Calculated properties

Compound	Space group	Functional	Result	experiment
tetragonal Ni2 Pd3(3 1 0) surface	I4/mmm, #139	r2SCAN	γ<sub>surf</sub> 1.7 J/m²	-
tetragonal Cu2 K2 Te4 Ti1	P4<sub>2</sub>/mcm, #132	HSE06	calculated electronic band gap 1.4 eV	-
hexagonal C1 Mg1 N2 W2	P6<sub>3</sub>/mmc, #194	r2SCAN	density ρ 12.04 g/cm^3; ΔE vs. competing phases 0 meV atom⁻¹; cohesive energy per atom 6.58 eV per atom; Fermi-level density of states 0.05 per eV per atom	-
ScMoSbO6	Pbca	r²SCAN+rVV10	magnetization M 0.0 μB per atom	-
monoclinic Cu2 O5 V1	C2/m, #12	r2SCAN	magnetization M 0.0 μB per atom	-
triclinic Co2 Fe6 O20 P3 V1	P1, #1	r²SCAN+U	calculated electronic band gap 1.2 eV	-
monoclinic Hf1 Mo2 O5	C2/c, #15	r²SCAN+rVV10	formation energy from the elements -2.6 eV per atom	-
triclinic Al2 Te3	P1, #1	a learned potential, on a structure that the potential relaxed and DFT didn't	V<sub>MLIP</sub> (MLIP-relaxed geometry, not DFT-relaxed) 31.19 Å³/atom; MLIP formation energy (MLIP-relaxed structure, no DFT relaxation) -0.530 eV per atom; energy relative to competing phases from a machine-learning potential, on a geometry optimized with the potential but not with DFT 37 meV atom⁻¹	Al2 Te3 (phase not stated): formation enthalpy = -78 kcal/mol (298 K, combustion microbomb calorimetry)